Simulation summary

Within DFT (r2SCAN), Cu2Si (Immm) is found to have an electrical resistivity at 300 K of 9 μΩ·cm.

Within HSE12s, Li2MgZnAs2 (P-4m2, No. 115) is found to have a calculated VBM–CBM gap of 1.8 eV.